Computed values

r²SCAN ΔSCF on r²SCAN+rVV10 geometries gives a surface Co atom (bonded to 7 Si, and to Zr of the adsorbate; 0.6 Å below the adsorbate-free surface's top heavy atom; one of 3 alike) beside intact adsorbed Zr(NEtMe)4 on clean CoSi2(111) with the surface stacking sequence Si/Co/Si (θ = 0.91 nm⁻²) (remark: its lab check passed, but had no case like this) a cobalt 2p3/2 core-electron binding energy shift (ΔCEBE) from the same level in the substrate of -0.16 eV, a Co 2p3/2 CLS in the initial-state approximation, relative to the substrate peak of -0.07 eV and a final-state contribution to the Co 2p3/2 core-level shift relative to the substrate peak of -0.09 eV. r2SCAN predicts that the O-site N dopant in a-Ga2O3 (O site, first coordination shell in the undefected structure: 3 Ga at 1.81, 1.87, 1.92 Å) (remark: a learned potential made the glass; not checked against measurements, and a related check on crystals missed; a single hole may be bound too weakly; one site in one model) has a donor ionization energy (1+/0) of 1.54 eV, a charge-state transition level (0/1-) under the CBM of 1.41 eV, a charge-state transition level (1+/0) referenced to the VBM of 0.87 eV and an acceptor ionization energy (0/1-) of 1.00 eV. rev-vdW-DF2 predicts that the reaction Ru(CH3NC(CH3)NCH2)(Me-amd)(CO)2* → Ru(Me-amd)(CO)2* + CH3NC(CH3)NCH2* on Ru/Si-terminated CsCl-type RuSi(110) (Me-amd: N,N'-dimethylacetamidinate) has a dTS(Ru-N), breaking bond of 2.78 Å, a magnitude of the TS imaginary frequency with the slab atoms held fixed of 128 1/cm, a q_ads(TS), net Bader charge of -1.04 e and a zero-point energy contribution to the forward activation barrier of -0.04 eV. r2SCAN gives an O atom (bonded to 2 In and 1 Zn; 3.03 Å from the defect) at an O vacancy holding two H (charge +2; as one H on metal and a hydroxyl; the missing O was bonded to 1 In and 2 Zn; nearest metals Zn at 1.9 Å, In at 2.2 Å, Zn at 2.4 Å, In at 3.1 Å and Zn at 3.6 Å) in amorphous oxide with a metal composition of In:Ga:Zn = 2:1:3 (remark: such values missed their lab check; a learned potential made the glass) a ¹⁷O quadrupole coupling C_Q (eQV_zz/h) of 5.84 MHz and a quadrupolar asymmetry of 0.20. CCSD(T)//ωB97X-D3(BJ) gives the gas-phase dissociation SiH2(OMe) → SiH2 + OCH3 (remark: not checked against measurements) a dissociation energy at 0 K of 3.72 eV. ωB97M-V/SMD//B3LYP-D4 predicts that the splitting of the Ge-Ge bond by aqueous F⁻ in the GeH(GeH3)F-GeH3 cluster representing germanium (associative pathway, 3 additional explicit waters, etchant concentration 1 mol/L) (remark: this method missed its lab check; the change with temperature is unreliable; ωB97M-V's barriers for Ge and SiGe are far above those from measured etch rates) has a maximum Gibbs energy rise from the reactants or any minimum to a later transition state at 80 °C of 137.1 kJ/mol and a common logarithm of the transition-state theory (TST) rate per bond per second in 1 molar etchant at 80 °C of -7.4. r²SCAN+rVV10 predicts that a bilayer of MoSSe (S-Mo-Se from the bottom) in AbA BaB stacking (stacking sequence read from the bottom up, capital letters denote anions) (remark: not checked against measurements) has a Γ-point valence band edge referenced to the upper vacuum level of -4.706 eV, a proportion of the valence-band-edge state localised in layer 1 from the bottom of 82 %, a proportion of the valence-band-edge state localised in layer 2 from the bottom of 18 %, a conduction band minimum at K relative to the top vacuum level of -3.832 eV, a projected weight of the lowest-energy conduction band state on layer 1 from the bottom of 0.00 % and a projected weight of the lowest-energy conduction band state on layer 2 from the bottom of 100 %. HSE06 on r²SCAN geometries predicts that an O atom (neighbours Ga at 1.88 Å (which has 4 O), Ga at 2.05 Å (5 O), In at 2.16 Å (4 O), Ga at 2.33 Å (6 O); 3.24 Å from the defect) at an O vacancy (charge +1; the missing O was bonded to 1 In, 1 Ga and 1 Zn; nearest metals In at 2.0 Å, Ga at 2.1 Å, Zn at 2.2 Å, Ga at 3.3 Å and Ga at 3.7 Å) in amorphous oxide with a metal composition of In:Ga:Zn = 1:4:1 (remark: not checked against measurements; a learned potential made the glass; this form is never the stable one in HSE06) has an isotropic ¹⁷O hyperfine constant a_iso of -76.0 MHz, a principal value of A(¹⁷O) with the smallest magnitude of -64.0 MHz, a ¹⁷O hyperfine tensor eigenvalue of second-largest magnitude of -64.0 MHz and a largest-magnitude principal component of the oxygen-17 hyperfine interaction of -100 MHz. r2SCAN gives ZrTe3 in P21/m (r2SCAN structure, axes b < a < c) (remark: without dispersion, so weakly bound layers or chains may lie too far apart) a constant-mean-free-path ρλ (harmonic mean over the three principal axes) of 40.9 ×10⁻¹⁶ Ω m². r2SCAN predicts that a Ga atom (bonded to 4 O; 3.49 Å from the defect) at interstitial H (charge -1; as H on metal; nearest metals Zn at 1.7 Å, In at 1.8 Å, Zn at 2.9 Å, Ga at 3.2 Å and In at 3.4 Å) in amorphous InGaZnO4 cooled from the melt at 270 K/ps (remark: not checked against measurements; a learned potential made the glass; usually not the lowest form at this charge; includes a lasting rearrangement of the glass; without the cell's charged background, about 0.2 eV higher per unit of positive charge; with the core hole its sign may differ) has a Ga 1s binding energy shift without final-state effects, relative to the Ga average in the defect-free film of -0.14 eV and an initial-state contribution to the Ga 1s binding energy shift, referenced to the same atom with no defect present of 0.35 eV. HSE06 on r²SCAN geometries gives an In atom (bonded to 6 O; 3.51 Å from the defect) at interstitial H (charge +1; as a hydroxyl; nearest metals In at 2.6 Å, In at 2.6 Å, In at 2.9 Å, In at 3.0 Å and In at 3.2 Å) in In2O3 in the amorphous state (remark: such values missed their lab check, which had only other elements; a learned potential made the glass) a QCC C_Q for In-115 of -142 MHz. r²SCAN+rVV10 gives SiI4 adsorbed on bare anatase TiO2(101) (coverage 0.86 per nm², intact) (remark: at best metastable, as a reacted form is lower in r2SCAN+rVV10) a surface distortion energy of 1.62 eV, an E_def(adsorbate) of 2.20 eV, an interaction energy between the deformed adsorbate and the deformed surface of -4.95 eV, a nonlocal dispersion contribution to the adsorption energy of -0.71 eV, a change in zero-point energy upon adsorption of 0.02 eV and a largest harmonic wavenumber of the adsorbed species of 732 1/cm. PBE0-D3(BJ)//ωB97X-D3(BJ) predicts that gaseous TaF(NH2) (name: amidofluorotantalum) (remark: a ground state's spin is unsure) has an E_elec(S = 3/2) − E_elec(S = 1/2) of -0.08 eV. rev-vdW-DF2 gives the reaction NbH3Cp2* → NbH2Cp2* + H* on Si-terminated NbSi2(10-12) (remark: this method missed its lab check; the surface itself rearranges) a transition-state energy relative to the adsorbed reactant of 0.28 eV and an Ea,app (from the gas-phase reactant) of -1.22 eV. harmonic transition-state theory on rev-vdW-DF2 predicts that the reaction RhCp(CO)2* → RhCp(CO)* + CO* on Rh(111) precovered with 1.9 (Cp) per nm² (1.57 nm² cell) (remark: this method missed its lab check on clean surfaces' barriers; may be too fast, as any rise to the separated fragments isn't counted) has a base-10 logarithm of the forward reaction rate constant in s⁻¹ at 200 °C of 11.9, a base-10 logarithm of the forward reaction rate constant in s⁻¹ at 300 °C of 12.1, a base-10 logarithm of the forward reaction rate constant in s⁻¹ at 400 °C of 12.2 and a log10 γ (reaction probability per gas-phase collision with the surface, no blocking by the layer, 300 °C) of 0.0. transition-state theory with Eckart tunneling on r²SCAN-D4//ωB97X-D3(BJ) predicts that the gas-phase reaction MoO2Br2 + Si(OCH3)(OSiH3)3 → MoO(OSi(OSiH3)3)(CH3O)Br2 (second reactant: a molecular model of a methoxy group; surface modeled: silica) (remark: not checked against measurements; part of the path wasn't followed, so the barrier may be higher) has a log10 k_HPL at 100 °C (k in cm³/molecule/s) of -22.9, a log10 k_HPL at 200 °C (k in cm³/molecule/s) of -21.8, a log10 k_HPL at 300 °C (k in cm³/molecule/s) of -21.1 and a log10 k_HPL at 400 °C (k in cm³/molecule/s) of -20.5. ωB97X-D3(BJ) gives gaseous SiH2(SMe)⁻ (singlet, anion of: dihydrido(methanethiolato)silicon) a distance from central Si to ligand H of 1.538 Å, a r(Si-S) of 2.229 Å, a H-Si-H bond angle of 94 ° and a H-Si-S bond angle of 96 °. optB88-vdW//rev-vdW-DF2 predicts that the reaction Ru(CH2CHCHCH2)(PhEt)(g) + 12 O2(g) → Ru(s) + 12 CO2(g) + 8 H2(g) (PhEt: ethylbenzene) (remark: this method missed its lab check, putting depositions too far uphill) has an E_elec(products) − E_elec(reactants) of -47.80 eV, a ΔG_rxn (200 °C, each gas at 1 bar) of -52.63 eV, a ΔG_rxn (300 °C, each gas at 1 bar) of -53.41 eV and a ΔG_rxn (400 °C, each gas at 1 bar) of -54.21 eV. B2GP-PLYP-D3(BJ)//ωB97X-D3(BJ) predicts that the gas-phase dissociative ionization e⁻ + TiCl3(StBu) → TiCl3 + StBu⁺ (rearranged) + 2 e⁻ (remark: not checked against measurements) has a thermodynamic threshold energy at 0 K of 9.42 eV. r²SCAN+rVV10 gives the reaction Ta(NMe2)5 → Ta(NMe2)4* + NMe2* (Ta(NMe2)5 = pentakis(dimethylamido)tantalum) at a full inhibitor layer of (dimethylamino)trimethylsilane (bound by SiMe3(NMe2) → SiC5H14N* + ½ H2; 2.0 per nm²), less one molecule per cell, on W(110) (clean surface) (1.48 nm² supercell) a Ta–N distance between the reacting atoms in the transition state of 2.91 Å and a N–W distance between the reacting atoms in the transition state of 2.21 Å. HSE06 on r²SCAN geometries gives an In atom (bonded to 6 O at 2.09 to 2.47 Å) in a-InGaO (In:Ga = 2:1) (non-defective cell, melt-quench realization 1) (remark: such values missed their lab check, which had only other elements; a learned potential made the glass) a QCC C_Q for In-115 of -257 MHz. r2SCAN gives Li(i) diffusion in CaF2 in Fm-3m (path: the lowest for long-range travel, charge +1) (remark: not checked against measurements) a lowest principal value of the elastic dipole difference, saddle point minus orientation-averaged ground state (positive = expansive) of 1.8 eV, an intermediate principal value of the saddle-point elastic dipole tensor relative to the orientation-averaged ground state (positive = expansive) of 4.0 eV and a maximum eigenvalue of the elastic dipole difference P_saddle − ⟨Pgs⟩, with ⟨ ⟩ the average over orientations (positive = expansive) of 10.7 eV. transition-state theory on optB88-vdW//r²SCAN+rVV10 gives SiH2Cl2 adsorbed on bare Si0.5Ge0.5(100) in the p(2×2) buckled-dimer reconstruction (1.22 nm² supercell) (remark: not checked against measurements; a lower, reacted state exists; one random arrangement of the alloy) an Arrhenius activation energy for molecular desorption (250 °C) of 0.41 eV, a log10[k_des,mol (s⁻¹)] at 150 °C of 10.8, a log10[k_des,mol (s⁻¹)] at 250 °C of 11.8, a log10[k_des,mol (s⁻¹)] at 350 °C of 12.4 and a log10[k_des,mol (s⁻¹)] at 450 °C of 12.8. PBEsol gives the band of the bend of OH bonded to two Al (the highest in wavenumber of 3 such; one mode per cell) at the reacting site after the step O-H* + Hf(OMe)4 → O-Hf(OMe)3* + MeOH on hydroxylated α-Al2O3(0001), with 15.3 bridging OH per nm² (1.4 nm² cell) (remark: such values missed their lab check in r2SCAN+rVV10; the product may have lower forms) a harm. freq. of 1100 1/cm. HSE06 gives In2RhLa in Cmcm (r²SCAN meta-GGA geometry, axes labelled b, c, a from longest to shortest) a resistivity–mean free path product for transport along a, constant-λ approximation of 22.7 ×10⁻¹⁶ Ω m², a (ρ₀λ)_b, constant mean free path of 22.6 ×10⁻¹⁶ Ω m², a product of bulk resistivity and electron mean free path for current along c, with constant mean free path of 17.1 ×10⁻¹⁶ Ω m² and a constant-mean-free-path ρλ (harmonic mean over the three principal axes) of 20.4 ×10⁻¹⁶ Ω m². ωB97M-V/C-PCM//B3LYP-D4 predicts that aqueous-phase acidic hydrolysis of the silicon–nitrogen bond by H3O⁺ in silicon nitride modeled as the Si(NH2)2F-N(SiH3)2 cluster (associative pathway, 3 additional explicit waters, etchant concentration 1 mol/L) (remark: this method missed its lab check; probably overstates the barrier, as another protonated group would leave first; ωB97M-V's Si-N barriers are far below those from measured etch rates) has a maximum Gibbs energy rise from the reactants or any minimum to a later transition state at 25 °C of 57.4 kJ/mol and a common logarithm of the transition-state theory (TST) rate per bond per second in 1 molar etchant at 25 °C of 2.7. scalar-relativistic r²SCAN gives an isolated Fe⁰–Tl⁰ atom pair (different orbitals for different spins, lowest state found) an excess of α over β electrons at an interatomic distance of 0.35 Å of 1, an excess of α over β electrons at an interatomic distance of 0.4 Å of 1, an excess of α over β electrons at an interatomic distance of 0.45 Å of 1, an excess of α over β electrons at an interatomic distance of 0.5 Å of 1, an excess of α over β electrons at an interatomic distance of 0.6 Å of 1 and an excess of α over β electrons at an interatomic distance of 0.7 Å of 1. HSE06 gives the aluminum interstitial (Al(i)) in tetragonal TiPbO3 in P4mm (remark: this charge state isn't settled) a nearest-neighbor Al-O distance (charge state +3) of 1.79 Å and a nearest-neighbor Al-O distance (charge state +2) of 1.79 Å. DD-PBE0 gives interstitial O in amorphous In-Ga-Zn oxide (In:Ga:Zn = 3:1:1) (at a site where it rests at charge 0 as a peroxide ion, with O bonded to Zn at 1.97 Å, Ga at 2.04 Å, and O bonded to In at 2.09 Å, In at 2.19 Å) (remark: a learned potential made the glass; not checked against measurements, and a related check on crystals missed; one site in one model) a charge-state transition level (0/2-) under the CBM of 0.70 eV and a charge-state transition level (0/2-) referenced to the VBM of 2.27 eV. RPBE on r²SCAN+rVV10 geometries gives a shorted capacitor of wurtzite Al0.75Sc0.25N (0001) between Zr(0001) electrodes (8 cation planes thick, ordered alloy with zigzag chains of the rarer cation, hcp Zr strained to fit the film, single domain) (remark: the same calculation in r2SCAN+rVV10 missed its lab check; an interface reacted; includes any change in the interface's bonding) a change in electron Schottky barrier height on polarization reversal (P away from minus toward the electrode) of -0.84 eV. r²SCAN+rVV10 predicts that an unsupported (001) nanosheet comprising 6 cationic layers of m-HfO2 (P21/c) (2 substitutional (NH)_O per 26 Å² of each surface) (remark: not checked against measurements) has an average Bader charge per cation in cation layer 1 from each surface, both sides averaged of 2.51 e, an average Bader charge per cation in cation layer 2 from each surface, both sides averaged of 2.62 e and an average Bader charge per cation in cation layer 3 from each surface, both sides averaged of 2.65 e. RPBE//r²SCAN+rVV10 gives the reaction imidazole → C3H3N2* + H* (by C-H scission, with the H going to the surface's N) on clean (100) surface of TiN (1.16 nm² supercell) (remark: not checked against measurements; its electronic state is in doubt) a final-state energy with products adsorbed, relative to reactants at infinite separation of 0.65 eV.